First-principles data

Formula & Space group & Method & Energy of mixing ΔE$_{mix}$ (reference states: CeCoGe$_3$ and CeCoSi$_3$, both in space group I4mm) [meV atom⁻¹] \\
\hline
ordered CeCoSi$_{1.5}$Ge$_{1.5}$ & C2, no. 5 & SOGGA11 & -1.216 \\